Calculated properties

crystal, theory, remark, static permittivity of the film's bulk crystal along the normal, electronic permittivity of the film's bulk crystal along the normal
c-BN(110)/cubic TiN(100) interface, r2SCAN+rVV10, this method missed its lab check, 6.94, 4.47
perovskite YScO₃(001)/cubic Fe(110) interface, r2SCAN+rVV10, this method missed its lab check, 23.9, 4.44
ferroelectric orthorhombic HfO₂(210)/tetragonal TiAl(101) interface, r2SCAN+rVV10, this method missed its lab check, 19.4, 4.71
trigonal La₂O₃(0001)/cubic NiAl(111) interface, r2SCAN+rVV10, this method missed its lab check, 24.9, 4.42
orthorhombic ScAlN₂(110)/fcc Pt(110) interface, r2SCAN+rVV10, this method missed its lab check, 10.3, 5.37
tetragonal ZrO₂(100) (distorted by relaxation)/fcc Ag(110) interface, r2SCAN+rVV10, this method missed its lab check, 65.0, 5.29
tetragonal HfO₂(001) (distorted by relaxation)/bcc Ta(100) interface, r2SCAN+rVV10, this method missed its lab check, 16.9, 4.48
tetragonal HfO₂(001) (distorted by relaxation)/bcc W(100) interface, r2SCAN+rVV10, this method missed its lab check, 16.9, 4.48
cubic LaAlO₃(110) (distorted by relaxation)/fcc Cu(111) interface, r2SCAN+rVV10, this method missed its lab check, 29.5, 4.48
monoclinic HfO₂(10-1)/orthorhombic NiSi(011) interface, r2SCAN+rVV10, this method missed its lab check, 16.1, 4.43
rhombohedral AlF₃(01-12)/cubic TiC(100) interface, r2SCAN+rVV10, this method missed its lab check, 4.84, 1.98
Pnma YScO3(001) on Fm-3m Ag(110), r2SCAN+rVV10, this method missed its lab check, 23.9, 4.44
orthorhombic PbZrO₃(001) (distorted by relaxation)/fcc Cu(100) interface, r2SCAN+rVV10, this method missed its lab check, 89.1, 5.72
tetragonal TeO₂(101)/fcc Au(100) interface, r2SCAN+rVV10, this method missed its lab check, 21.9, 5.22
cubic BaZrO₃(110)/fcc Cu(110) interface, r2SCAN+rVV10, this method missed its lab check, 50.1, 4.51
trigonal Ca(OH)₂(0001)/fcc Cu(100) interface, r2SCAN+rVV10, this method missed its lab check, 4.34, 2.49
tetragonal ZrO₂(100) (distorted by relaxation)/rutile IrO₂(100) interface, r2SCAN+rVV10, this method missed its lab check, 65.0, 5.29
orthorhombic ScAlN₂(010)/fcc Rh(100) interface, r2SCAN+rVV10, this method missed its lab check, 9.84, 5.24
rhombohedral YOF(0001)/bcc Nb(100) interface, r2SCAN+rVV10, this method missed its lab check, 11.3, 3.11
cubic C(100)/fcc Rh(100) interface, r2SCAN+rVV10, this method missed its lab check, 5.79, 5.79
R-3m YOF(01-12) on I4/mmm WSi2(110), r2SCAN+rVV10, this method missed its lab check, 12.1, 3.31
cubic C(111)/bcc W(111) interface, r2SCAN+rVV10, this method missed its lab check, 5.79, 5.79
zircon-type HfSiO₄(110)/rutile RuO₂(100) interface, r2SCAN+rVV10, this method missed its lab check, 11.4, 3.66
Pmc21 ScAlN2(110) on P63/mmc Ru(10-11), r2SCAN+rVV10, this method missed its lab check, 10.3, 5.37
R-3m YOF(0001) on phosphorene, r2SCAN+rVV10, this method missed its lab check, 11.3, 3.11
P63mc AlN(11-20) on P63mc MoN(11-20), r2SCAN+rVV10, this method missed its lab check, 7.74, 4.19
tetragonal Zr₃GeO₈(101)/fcc Au(111) interface, r2SCAN+rVV10, this method missed its lab check, 24.4, 4.86
orthorhombic YF₃(101)/cubic NiAl(111) interface, r2SCAN+rVV10, this method missed its lab check, 11.8, 2.56
cubic HfO₂(111) (distorted by relaxation)/fcc Pd(111) interface, r2SCAN+rVV10, this method missed its lab check, 31.9, 4.93
cubic MgAl₂O₄(110)/cubic FeCo(110) interface, r2SCAN+rVV10, this method missed its lab check, 7.88, 2.94
P4/nmm LaOBr(001) on Fm-3m Rh(100), r2SCAN+rVV10, this method missed its lab check, 11.1, 4.27
cubic ZrO₂(110)/bcc Mo(110) interface, r2SCAN+rVV10, this method missed its lab check, 37.8, 5.33